DFT results

the reaction Si3H8* → SiH3SiH2SiH2* + H* on Si-terminated tetragonal MoSi2(112) precovered with 2.4 (CH3)3CN per nm², 1.65 nm² cell / harmonic transition-state theory on RPBE//rev-vdW-DF2 / log10 of the backward rate constant in s⁻¹ (300 °C, per site at unit coverages) -1.3 / log10 of the reaction probability per collision from the gas (300 °C, if the layer doesn't block it) -19.9
the reaction NH3* + F* → NH2* + HF* on Rh(111) precovered with 11.9 F per nm², 1.01 nm² cell / harmonic transition-state theory on rev-vdW-DF2 (remark: this method missed its lab check on clean surfaces' barriers; an adsorbed state may be short-lived; the layer rearranges into a higher form than its reference, and a lower one may exist; the barrier may be too high, as the path starts above the reactants' lowest state; the saddle has no imaginary mode on a rigid slab) / log10 of the backward rate constant in s⁻¹ (300 °C, per site at unit coverages) -0.1
Al(CH₃)₃* → Al(CH₃)₂* + CH₃* over Al₃Sc(111) terminated by Al and Sc, Cl precoverage 8.6 nm⁻², A = 1.16 nm² / harmonic transition-state theory on RPBE//rev-vdW-DF2 (remark: the layer rearranges into a higher form than its reference, and a lower one may exist) / log10 of the backward rate constant in s⁻¹ (300 °C, per site at unit coverages) -5.0
HCl* → Cl* + H* on Si-terminated Mo₃Si(110) with 11.8 N/nm² precoverage, A = 1.35 nm² / harmonic transition-state theory on RPBE//rev-vdW-DF2 (remark: the surface itself rearranges; the layer rearranges into a higher form than its reference, and a lower one may exist; the layer has a lower arrangement that the search missed; counts from the reactant's rearranged layer; the top may be too high, as its layer is in a higher form than the reactant's; may include a further rebuilding of the surface; the barrier may be far too high, as the top wasn't joined to the reactant; no saddle, as the path falls straight to the products) / log10 of the backward rate constant in s⁻¹ (300 °C, per site at unit coverages) -11.5
decomposition of surface-bound SiH₃Cl to surface-bound SiH₂Cl and H on Si-terminated PtSi(011) (b < a < c) bearing an Pt precoverage of 17.7 per nm², A = 1.58 nm² / harmonic transition-state theory on r2SCAN+rVV10//rev-vdW-DF2 (remark: the same calculation in rev-vdW-DF2 missed its lab check on clean surfaces' barriers; an adsorbed state may be short-lived; the path may rise further; only an estimate, as no saddle converged; further bonds break past the saddle) / log10 of the backward rate constant in s⁻¹ (300 °C, per site at unit coverages) 1.7
decomposition of surface-bound NH₃ to surface-bound NH₂ and H on Mo(321) with 3.0 coadsorbed (CH₃)₃CN per nm², A = 1.67 nm² / harmonic transition-state theory on RPBE//rev-vdW-DF2 (remark: the layer has a lower arrangement that the search missed; counts from the reactant's rearranged layer; the top may be too high, as its layer is in a higher form than the reactant's; the search may have missed a lower arrangement of the layer) / log10 of the backward rate constant in s⁻¹ (300 °C, per site at unit coverages) -8.7
transfer of one hydrogen atom from SiH₃Cl* to the surface, leaving SiH₂Cl*, on CoSi(100) (Co/Si-terminated, 3.4 preadsorbed CO/nm²), A = 1.17 nm² / harmonic transition-state theory on r2SCAN+rVV10//rev-vdW-DF2 (remark: the same calculation in rev-vdW-DF2 missed its lab check on clean surfaces' barriers; the slab's lower magnetic state isn't used) / log10 of the backward rate constant in s⁻¹ (300 °C, per site at unit coverages) 8.5 / log10 of the reaction probability per collision from the gas (300 °C, if the layer doesn't block it) 0.0
decomposition of SiH₃Cl* to SiH₂Cl* + H* over silicon-terminated NbSi₂(101̄2) with preadsorbed fluorine (16.3 atoms/nm²), A = 1.53 nm² / harmonic transition-state theory on optB88-vdW//rev-vdW-DF2 (remark: the same calculation in rev-vdW-DF2 missed its lab check on clean surfaces' barriers; the surface itself rearranges; an adsorbed state may be short-lived; the layer rearranges into a higher form than its reference, and a lower one may exist; the layer has a lower arrangement that the search missed; the layer rearranges into a lower form than its reference; may include a further rebuilding of the surface; only an estimate, as no saddle converged; may be too fast, as any rise to the separated fragments isn't counted) / log10 of the backward rate constant in s⁻¹ (300 °C, per site at unit coverages) 8.9
reaction H₂* → 2 H* on Al-terminated Al₃Ti(110) precovered with 8.6 I per nm², A = 1.4 nm² / harmonic transition-state theory on RPBE//rev-vdW-DF2 (remark: the surface itself rearranges; the layer rearranges into a lower form than its reference; an adsorbed state may be short-lived; the layer has a lower arrangement that the search missed; counts from the reactant's rearranged layer; the top may be too high, as its layer is in a higher form than the reactant's; the search may have missed a lower arrangement of the layer; may include a further rebuilding of the surface; a lower path may have been missed; DFT didn't follow the whole path) / log10 of the backward rate constant in s⁻¹ (300 °C, per site at unit coverages) -2.6
dissociation of adsorbed CH₃CH₂I into adsorbed C₂H₅ and I on O-precovered Ru(0001) (9.8 O atoms per nm²), A = 1.02 nm² / harmonic transition-state theory on RPBE//rev-vdW-DF2 (remark: the layer rearranges into a higher form than its reference, and a lower one may exist; a structure isn't fully relaxed) / log10 of the backward rate constant in s⁻¹ (300 °C, per site at unit coverages) 7.3
O₂(ad) → 2 O(ad) on Ir(211) (EtCp precoverage: 1.6 nm⁻²), A = 1.82 nm² / harmonic transition-state theory on r2SCAN+rVV10//rev-vdW-DF2 (remark: the same calculation in rev-vdW-DF2 missed its lab check on clean surfaces' barriers; no saddle was found on the path; may be too fast, as any rise to the separated fragments isn't counted) / log10 of the backward rate constant in s⁻¹ (300 °C, per site at unit coverages) -11.7
the reaction AlH2(hfac)* → AlH2* + hfac* on Al/Cu-terminated θ-CuAl2(101), hfac: hexafluoroacetylacetonate / harmonic transition-state theory on optB88-vdW//rev-vdW-DF2 (remark: the same calculation in rev-vdW-DF2 missed its lab check on barriers; the surface itself rearranges; the saddle has no imaginary mode on a rigid slab; the barrier may be too low, as DFT didn't follow the whole path; DFT didn't follow the whole path) / log10 of the backward rate constant in s⁻¹ (300 °C, per site at unit coverages) 7.3
reaction Hf(NH2)Cp2Cl2* → HfCp2Cl2* + NH2* on Hf/N-terminated HfN(100) / harmonic transition-state theory on rev-vdW-DF2 (remark: this method missed its lab check on barriers) / log10 of the backward rate constant in s⁻¹ (300 °C, per site at unit coverages) 7.9
the reaction NiCp(NO)* → Ni(cyclo[CCHCHCHCH])(NO)* + H* on Ni/Si-terminated NiSi(010) (axes b < a < c) / harmonic transition-state theory on r2SCAN+rVV10//rev-vdW-DF2 (remark: the same calculation in rev-vdW-DF2 missed its lab check on barriers; an adsorbate's ring lies on the surface, and has nearly left its metal) / log10 of the backward rate constant in s⁻¹ (300 °C, per site at unit coverages) -1.5
*SiH₃N(C(CH₃)(NCH(CH₃)₂))(CH(CH₃)₂) → *SiH₂N(C(CH₃)(NCH(CH₃)₂))(CH(CH₃)₂) + *H step on copper (111) / harmonic transition-state theory on rev-vdW-DF2 (remark: this method missed its lab check on barriers) / log10 of the backward rate constant in s⁻¹ (300 °C, per site at unit coverages) 7.8 / log10 of the reaction probability per collision from the gas (300 °C) 0.0
H abstraction from adsorbed AlH2Cp, giving adsorbed AlHCp and adsorbed H, on Al/Ir-terminated IrAl(110) / harmonic transition-state theory on optB88-vdW//rev-vdW-DF2 (remark: the same calculation in rev-vdW-DF2 missed its lab check on barriers; an adsorbate's ring lies on the surface, and has nearly left its metal; the saddle has no imaginary mode on a rigid slab) / log10 of the backward rate constant in s⁻¹ (300 °C, per site at unit coverages) 10.4
the reaction SiH3N(CH3)2* → N(CH3)2* + SiH3* on Ru/Si-terminated CsCl-type RuSi(110) precovered with 14.4 Si per nm², 0.97 nm² cell / harmonic transition-state theory on rev-vdW-DF2 (remark: this method missed its lab check on clean surfaces' barriers; the surface itself rearranges) / log10 of the backward rate constant in s⁻¹ (300 °C, per site at unit coverages) 2.8
the reaction Ta(CH3)3(NH2)Cl2* → Ta(CH3)3(NH)Cl2* + H* on N-terminated ε-TaN(10-11) / harmonic transition-state theory on r2SCAN+rVV10//rev-vdW-DF2 (remark: the same calculation in rev-vdW-DF2 missed its lab check on barriers) / log10 of the backward rate constant in s⁻¹ (300 °C, per site at unit coverages) -17.9
decomposition of surface-bound Si₃H₈ to surface-bound SiH₃SiHSiH₃ and H on Si-terminated IrSi(011) (b < a < c) bearing an F precoverage of 5.1 per nm², A = 1.57 nm² / harmonic transition-state theory on RPBE//rev-vdW-DF2 (remark: a bond is so stretched that an adsorbate may be little more than its pieces; an adsorbed state may be short-lived; the saddle is mainly another motion than the bond's breaking) / log10 of the backward rate constant in s⁻¹ (300 °C, per site at unit coverages) -0.1
the reaction TiBr4* + H* → TiBr3* + HBr* on Si/Ti-terminated C54-TiSi2(131) (axes a < b < c) / harmonic transition-state theory on rev-vdW-DF2 (remark: this method missed its lab check on barriers; the path's real top is probably higher; probably too high; only an estimate, as no saddle converged) / log10 of the backward rate constant in s⁻¹ (300 °C, per site at unit coverages) 9.1
reaction NiCp(NO)* → Ni(Cp)* + NO* on Al-terminated NiAl(100) / harmonic transition-state theory on rev-vdW-DF2 (remark: this method missed its lab check on barriers; it probably has a faster way to split; no saddle, as the path falls straight to the products) / log10 of the backward rate constant in s⁻¹ (300 °C, per site at unit coverages) -1.5 / log10 of the reaction probability per collision from the gas (300 °C) 0.0
reaction Ti(NH3)CpCl2* → Ti(NH3)CpCl* + Cl* on N/Ti-terminated TiN(100) / harmonic transition-state theory on RPBE//rev-vdW-DF2 (remark: a lower minimum than the products' lies just after the saddle) / log10 of the backward rate constant in s⁻¹ (300 °C, per site at unit coverages) 8.6
adsorbed AlH(CH₃)₂ splitting into adsorbed AlH(CH₃) and adsorbed CH₃ on the Al-terminated (100) facet of RuAl, precovered with 1.9 PF₃ nm⁻², A = 1.07 nm² / harmonic transition-state theory on RPBE//rev-vdW-DF2 / log10 of the backward rate constant in s⁻¹ (300 °C, per site at unit coverages) 7.8 / log10 of the reaction probability per collision from the gas (300 °C, if the layer doesn't block it) -1.4
reaction SiCl* → Cl* + Si* on Ni-terminated δ-Ni2Si(100) (axes b < a < c) precovered with 15.3 Si per nm², A = 1.05 nm² / harmonic transition-state theory on optB88-vdW//rev-vdW-DF2 (remark: the same calculation in rev-vdW-DF2 missed its lab check on clean surfaces' barriers; the barrier may be too high, as the path starts above the reactants' lowest state) / log10 of the backward rate constant in s⁻¹ (300 °C, per site at unit coverages) 5.0
surface step N₂* → 2 N* over Si-terminated CoSi₂(111) carrying 16.1 Si per nm², A = 1.12 nm² / harmonic transition-state theory on optB88-vdW//rev-vdW-DF2 (remark: the same calculation in rev-vdW-DF2 missed its lab check on clean surfaces' barriers; the surface itself rearranges; the products may have a lower form, or attract) / log10 of the backward rate constant in s⁻¹ (300 °C, per site at unit coverages) 1.9
reaction Zn(Me-amd)(C₂H₅)* → Zn(C₂H₅)* + Me-amd* on Co(0001), Me-amd: N,N'-dimethylacetamidinate / harmonic transition-state theory on optB88-vdW//rev-vdW-DF2 (remark: the same calculation in rev-vdW-DF2 missed its lab check on barriers; no saddle, as the path falls straight to the products; a reactant or product has no intact minimum) / log10 of the backward rate constant in s⁻¹ (300 °C, per site at unit coverages) 6.9
cyclo[CH(SiCl)CHCHCHCH]* → (Cp)* + SiCl* on the Sc/Si-terminated ScSi(010) surface (axes c < a < b) / harmonic transition-state theory on r2SCAN+rVV10//rev-vdW-DF2 (remark: the same calculation in rev-vdW-DF2 missed its lab check on barriers; a bond is so stretched that an adsorbate may be little more than its pieces; the path may rise further; only an estimate, as no saddle converged) / log10 of the backward rate constant in s⁻¹ (300 °C, per site at unit coverages) -9.3
SiBr₂I₂(ads) → SiBr₂I(ads) + I(ads) on TiSi(210) (Si termination, b < c < a setting) / harmonic transition-state theory on rev-vdW-DF2 (remark: this method missed its lab check on barriers; it probably has a faster way to split; no saddle, as the path falls straight to the products; further bonds break past the saddle) / log10 of the backward rate constant in s⁻¹ (300 °C, per site at unit coverages) 4.3 / log10 of the reaction probability per collision from the gas (300 °C) 0.0
Mo(CO)₅* → Mo(CO)₄* + CO* on Si-terminated Mo₅Si₃(110) / harmonic transition-state theory on optB88-vdW//rev-vdW-DF2 (remark: the same calculation in rev-vdW-DF2 missed its lab check on barriers) / log10 of the backward rate constant in s⁻¹ (300 °C, per site at unit coverages) 2.0
the reaction SiH3Cl* → SiH3* + Cl* on Si-terminated tetragonal WSi2(112) precovered with 18.5 W per nm², 1.24 nm² cell / harmonic transition-state theory on rev-vdW-DF2 (remark: this method missed its lab check on clean surfaces' barriers; an adsorbed state may be short-lived; the layer is metastable; no saddle, as the path falls straight to the products; may be too fast, as any rise to the separated fragments isn't counted; a reactant or product has no intact minimum) / log10 of the backward rate constant in s⁻¹ (300 °C, per site at unit coverages) -1.3
Al(C₂H₅)₂* → Al(C₂H₅)* + C₂H₅* on aluminum-terminated D0₂₃-phase ZrAl₃(110) / harmonic transition-state theory on rev-vdW-DF2 (remark: this method missed its lab check on barriers; no saddle, as the path falls straight to the products; a reactant or product has no intact minimum) / log10 of the backward rate constant in s⁻¹ (300 °C, per site at unit coverages) 11.2
decomposition of surface-bound SiBr₂Cl₂ to surface-bound SiBrCl₂ and Br on Si-terminated ZrSi₂(021) (c < a < b) / harmonic transition-state theory on RPBE//rev-vdW-DF2 (remark: DFT didn't follow the whole path) / log10 of the backward rate constant in s⁻¹ (300 °C, per site at unit coverages) -4.1 / log10 of the reaction probability per collision from the gas (300 °C) -12.4